DFT results

GGA-PBEsol run on TiCu2Al (P4mm) finished: elastic Debye temperature θ_D = 385.1 K
GGA-PBEsol run on B7NAs6 (R3, No. 146) finished: elastic Debye temperature θ_D = 738.5 K
GGA-PBEsol run on RbAcS2 (P63/mmc, No. 194) finished: elastic Debye temperature θ_D = 209.9 K
optPBE-vdW run on BSiPN4 (R3, No. 146) finished: elastic Debye temperature θ_D = 858.6 K
GGA-PBEsol run on MgHgZn2Se4 (P-4m2) finished: elastic Debye temperature θ_D = 216.4 K
HISS run on Na2BaSrAs2 (P-4m2, No. 115) finished: elastic Debye temperature θ_D = 211.0 K
GGA-PBEsol run on BaCaCuIn (R3m) finished: elastic Debye temperature θ_D = 156.8 K
PBEsol+SOC run on Mg2BN2I (C2/c) finished: elastic Debye temperature θ_D = 395.4 K
GGA-PBEsol run on W7Ru (C2/m, No. 12) finished: elastic Debye temperature θ_D = 372.7 K
PET-OMat-S (machine-learned potential) run on Sn2GeSi7 (Imm2) finished: elastic Debye temperature θ_D = 397.8 K
GGA-PBEsol run on TiV2Ru (F-43m, No. 216) finished: elastic Debye temperature θ_D = 411.1 K
HSE06 run on Ni4In7Sn (P-43m, No. 215) finished: elastic Debye temperature θ_D = 262.4 K
GGA-PBEsol run on CaCdPH (R-3m, No. 166) finished: elastic Debye temperature θ_D = 380.2 K
GGA-PBEsol run on ordered Sr0.5Ca0.5Te3 (P-4, No. 81) finished: elastic Debye temperature θ_D = 189.5 K
GGA-PBEsol run on Ti2MoPd (P4/mmm, No. 123) finished: elastic Debye temperature θ_D = 356.6 K
HSE06 run on BaMgPd2 (R-3m, No. 166) finished: elastic Debye temperature θ_D = 203.8 K
GGA-PBEsol run on Cs2ThCl4I2 (C2/m, No. 12) finished: elastic Debye temperature θ_D = 93.68 K
HSE06 run on Ti2AgCu (P4mm, No. 99) finished: elastic Debye temperature θ_D = 386.1 K
GGA-PBEsol run on In5PAs3Sb (Imm2, No. 44) finished: elastic Debye temperature θ_D = 233.6 K
HISS+SOC run on Na2LiInI4 (I4/mmm, No. 139) finished: elastic Debye temperature θ_D = 146.5 K
GGA-PBEsol run on Ba2MgPd (R3m, No. 160) finished: elastic Debye temperature θ_D = 106.1 K
optB88-vdW run on CdSrICl3 (R3m, No. 160) finished: elastic Debye temperature θ_D = 143.1 K
GGA-PBEsol run on Fe3Zn (P-6m2, No. 187) finished: elastic Debye temperature θ_D = 590.2 K
Stillinger-Weber (force field) run on CdZn3STe3 (Amm2) finished: elastic Debye temperature θ_D = 235.3 K